* orthorhombic Ca2PPt (010) (space group Amm2), 8.6 Å thick film: DFT-HSE06 work function 2.88 eV
* La4AuZn2Al (space group C2/m): DFT-HSE06 density of states within about 0.4 eV of the Fermi level 0.704 states/eV per atom
* Cr4Ga (space group I4/m), (101) surface, 7.9 Å film: DFT-HSE06 density of states within about 0.2 eV of the Fermi level 0.395 states/eV per atom
* hexagonal GaRuSc (space group P-62m): HISS density of states within about 0.4 eV of the Fermi level 0.333 states/eV per atom
* trigonal CGaNTi3 (space group P-3m1), point defect Sn_Ga, substitution level 1/8: DFT-HSE06 density of states within about 0.4 eV of the Fermi level 0.312 states/eV per atom
* tetragonal ordered Sr0.5Ca0.5IrSi (space group P4mm): vdW-DF-cx density of states within about 0.4 eV of the Fermi level 0.474 states/eV per atom
* hexagonal HfLa3Sb5 (space group P63/mcm), point defect Zr_La, substitution level 1/12: r2SCAN+SOC (remark: doubtful: it includes the strain energy of another functional's geometry) substitution energy 2.33 eV
* NbIr4Al5 (space group P4/mmm), (110) surface, 6.3 Å film: DFT-PBEsol surface energy 2.23 J/m2
* tetragonal Ga2MgTi (space group P4/mmm), point defect Cd_Mg, substitution level 1/8: optB88-vdW density of states within about 0.4 eV of the Fermi level 0.403 states/eV per atom
* Ge4SSe3 (space group P21/m), sheet, 2 layers: DFT-HSE06 electron effective mass 0.19 m_e
* hexagonal Cu4Ga2ScZr (11-20) (space group P-6m2), 8.3 Å thick film: DFT-r2SCAN work function 4.37 eV
* tetragonal TiZn (space group P4/mmm): DFT-PBEsol density of states within about 0.4 eV of the Fermi level 1.008 states/eV per atom
* tetragonal F6Li2Sn (001) (space group P42/mnm), 18.4 Å thick film: LAK ionization potential 9.22 eV
* B20 NiSi (space group P213), Co substituting for Ni, 25% Co: DFT-PBEsol density of states within about 0.4 eV of the Fermi level 0.318 states/eV per atom
* Pt3In2Sb (space group Cmcm), (010) surface, 7.1 Å film: DFT-HSE06 (remark: doubtful: it includes the strain energy of another functional's geometry) surface energy 0.89 J/m2
* monoclinic Ga2Sr5 (001) (space group C2/c), 4.0 Å thick film: DFT-r2SCAN surface energy 0.50 J/m2